interstitial H near the interface of SiO2 on relaxed Si0.5Ge0.5(001), 0.3-Å depth in Si<sub>0.5</sub>Ge<sub>0.5</sub> relative to interface 1, 2 Si first neighbours at q = +1 versus 1 at q = -1 by DFT-r2SCAN (remark: one site in one model; a metastable level in HSE06; the same calculation in HSE06 missed its lab check) → transition level above valence band of Si0.5Ge0.5 (+1/0) 0.53 eV, transition level above valence band of Si0.5Ge0.5 (0/-1) 0.14 eV